Calculated properties

[r2SCAN+U] Cr5O12 (#60): net spin moment = 0.00 μB per atom
[r2SCAN+rVV10] Au3Ag2 (#83): net spin moment = 0.00 μB per atom
[r²SCAN] CuGeAsTe (#160): net spin moment = 0.00 μB per atom
[r²SCAN] CuZrMg2 (#139): net spin moment = 0.00 μB per atom